First-principles data

Crystal & Symmetry & System & Functional & Calculated energy band gap [eV] \\
\hline
TiIrZn$_2$ & F$\bar{4}$3m, no. 216 & (110)-oriented surface, 12.9 Å film & PBEsol+SOC & 0.00 \\
VPd$_3$ & P6$_3$/mmc, no. 194 & (0001)-oriented surface, 6.6 Å film & HSE06 & 0.00 \\
KAuC2 & C2/m & - & WC & 2.14 \\
Ba$_2$TlPCl$_2$ & P$\bar{6}$m2, no. 187 & (11$\bar{2}$0)-oriented surface, 8.9 Å film & LAK & 0.64 \\
Heusler HfPd2Sn & Fm-3m & - & r2SCAN+SOC & 0.00 \\
LiVF$_6$ & C2/m, no. 12 & (010)-oriented surface, 10.8 Å film & GGA-PBEsol & 2.68 \\
Sc$_2$AsS & R$\bar{3}$m, no. 166 & (11$\bar{2}$0)-oriented surface, 5.6 Å film & r²SCAN & 0.00 \\
YAlCO & P63mc & (11-20) surface, 8.6 Å film & HSE06 & 2.02 \\
AgZnCdAlS4 & I-4 & - & QSGW & 3.50 \\
YAsTe & Pnma, no. 62 & (001)-oriented surface, 8.0 Å film & BEEF-vdW & 0.00 \\
MgHfPtPd & F$\bar{4}$3m, no. 216 & - & r²SCAN & 0.00 \\
Ti$_3$TaRu$_4$ & P4/mmm, no. 123 & (110)-oriented surface, 4.3 Å film & r²SCAN & 0.00 \\